Computed values

With r2SCAN, we obtain for Co₅MnTa₂B₂ [P4/mbm] an energy lowering from the most stable collinear to a spiral spin structure of 0.0 meV per magnetic atom, a spin-spiral rotation angle per unit length of 0 ° per nm and a spin-spiral turn angle between the closest neighbors that turn, measured from collinear alignment of 0.00 °. Calculations on Ir₃Fe₂Ti [P3̄m1] with r2SCAN yield an energy lowering from the most stable collinear to a spiral spin structure of 0.0 meV per magnetic atom, a spin-spiral rotation angle per unit length of 0 ° per nm and a spin-spiral turn angle between the closest neighbors that turn, measured from collinear alignment of 0.00 °. With r2SCAN, we obtain for Al₂Fe₂Mn [I4mm] an energy lowering from the most stable collinear to a spiral spin structure of 0.0 meV per magnetic atom, a spin-spiral rotation angle per unit length of 0 ° per nm, a spin-spiral turn angle between the closest neighbors that turn, measured from collinear alignment of 0.00 ° and a relative reduction in the energy cost of a spin twist due to competing magnetic couplings of 45 %. Calculations on NiZn₃O₄ [Cm] with r2SCAN+U yield an energy lowering from the most stable collinear to a spiral spin structure of 0.0 meV per magnetic atom, a spin-spiral rotation angle per unit length of 0 ° per nm and a spin-spiral turn angle between the closest neighbors that turn, measured from collinear alignment of 0.00 °. With r2SCAN+U, we obtain for Mg5MnV2O8 [Pm] an energy lowering from the most stable collinear to a spiral spin structure of 4.6 meV per magnetic atom, a spin-spiral rotation angle per unit length of 464 ° per nm, a modulation period of the spiral spin structure of 8 Å and a spin-spiral turn angle between the closest neighbors that turn, measured from collinear alignment of 69 °. With r2SCAN+U, we obtain for β-MnO2 [P42/mnm] an energy lowering from the most stable collinear to a spiral spin structure of 1.0 meV per magnetic atom, a spin-spiral rotation angle per unit length of 233 ° per nm, a modulation period of the spiral spin structure of 15 Å and a spin-spiral turn angle between the closest neighbors that turn, measured from collinear alignment of 67 °. With r2SCAN+U, we obtain for Cu3FeGaRh3O9 [P3m1] an energy lowering from the most stable collinear to a spiral spin structure of 17.9 meV per magnetic atom, a spin-spiral rotation angle per unit length of 769 ° per nm, a modulation period of the spiral spin structure of 5 Å and a spin-spiral turn angle between the closest neighbors that turn, measured from collinear alignment of 60 °. Calculations on Lu2CuFeO5 [P31m] with r2SCAN+U yield an energy lowering from the most stable collinear to a spiral spin structure of 0.0 meV per magnetic atom, a spin-spiral turn angle between the closest neighbors that turn, measured from collinear alignment of 0.00 ° and a spin-spiral rotation angle per unit length of 0 ° per nm. Calculations on RhFeO₃ [P6₃/mmc] with r2SCAN+U yield an energy lowering from the most stable collinear to a spiral spin structure of 17.0 meV per magnetic atom, a spin-spiral rotation angle per unit length of 744 ° per nm, a modulation period of the spiral spin structure of 5 Å and a spin-spiral turn angle between the closest neighbors that turn, measured from collinear alignment of 60 °. Calculations on VMg₅O₆ [P3̄m1] with r2SCAN yield an energy lowering from the most stable collinear to a spiral spin structure of 3.1 meV per magnetic atom, a spin-spiral rotation angle per unit length of 808 ° per nm, a modulation period of the spiral spin structure of 4 Å and a spin-spiral turn angle between the closest neighbors that turn, measured from collinear alignment of 60 °. Calculations on MoF₃ (molybdenum trifluoride) [Pm3̄m] with r2SCAN+U yield an energy lowering from the most stable collinear to a spiral spin structure of 0.0 meV per magnetic atom, a relative reduction in the energy cost of a spin twist due to competing magnetic couplings of 5 %, a spin-spiral turn angle between the closest neighbors that turn, measured from collinear alignment of 0.00 ° and a spin-spiral rotation angle per unit length of 0 ° per nm. Calculations on Sr3LaMo3O12 [P-1] with r2SCAN+U yield an energy lowering from the most stable collinear to a spiral spin structure of 1.9 meV per magnetic atom, a spin-spiral rotation angle per unit length of 189 ° per nm, a modulation period of the spiral spin structure of 19 Å and a spin-spiral turn angle between the closest neighbors that turn, measured from collinear alignment of 73 °.